Calculated properties

RbPu4O12 (C2/m, No. 12)
functional: r2SCAN shifted to the HSE06 gap
refractive index at 589 nm (nearly perpendicular to the ab plane): 1.96
refractive index at 589 nm (along b): 1.94
refractive index at 589 nm (at 3° from a): 2.87

MgGaF5 (P212121, No. 19)
functional: r2SCAN shifted to the HSE06 gap
refractive index at 589 nm (along a): 1.43
refractive index at 589 nm (along b): 1.44
refractive index at 589 nm (along c): 1.43

Na4CuPoO6 (C2/c, No. 15)
functional: r2SCAN shifted to the HSE06 gap
refractive index at 589 nm (at 5° from a): 1.94
refractive index at 589 nm (along b): 2.03
refractive index at 589 nm (nearly perpendicular to the ab plane): 2.11

CsLiHgBr4 (P21/m, No. 11)
functional: r2SCAN+rVV10 shifted to the HSE06 gap
refractive index at 589 nm (at 20° from c): 1.85
refractive index at 589 nm (along b): 1.95
refractive index at 589 nm (at 35° from a): 2.02

C8H12MgN2O8 (P21/c)
functional: r2SCAN+rVV10 shifted to the HSE06 gap
refractive index at 589 nm (nearly perpendicular to the ab plane): 1.57
refractive index at 589 nm (at 8° from a): 1.68
refractive index at 589 nm (along b): 1.77

FrZnCmSe3 (Cmcm, No. 63)
functional: r2SCAN+rVV10 shifted to the HSE06 gap
refractive index at 589 nm (along a): 2.53
refractive index at 589 nm (along b): 2.38
refractive index at 589 nm (along c): 2.54

CuNb2O6 (Pbcn)
functional: r2SCAN shifted to the HSE06 gap
refractive index at 589 nm (along a): 2.26
refractive index at 589 nm (along b): 2.23
refractive index at 589 nm (along c): 2.19

TlAgF4 (Cmmm, No. 65)
functional: r2SCAN shifted to the HSE06 gap
refractive index at 589 nm (along a): 2.21
refractive index at 589 nm (along b): 1.97
refractive index at 589 nm (along c): 1.95

MnFe(PO4)2 (P21/m, No. 11)
functional: r2SCAN+U shifted to the HSE06 gap
refractive index at 589 nm (at 28° from a): 1.86
refractive index at 589 nm (along b): 1.97
refractive index at 589 nm (at 29° from c): 2.01

BaSrPuO6 (P312, No. 149)
functional: r2SCAN shifted to the HSE06 gap
refractive index at 589 nm (across c): 2.16
refractive index at 589 nm (along c): 2.08

Sm2FeN3 (Immm, No. 71)
functional: r2SCAN shifted to the HSE06 gap
refractive index at 589 nm (along a): 2.59
refractive index at 589 nm (along b): 5.34
refractive index at 589 nm (along c): 5.03

TbDyAg2O4 (P-3m1, No. 164)
functional: r2SCAN shifted to the HSE06 gap
refractive index at 589 nm (across c): 2.17
refractive index at 589 nm (along c): 2.07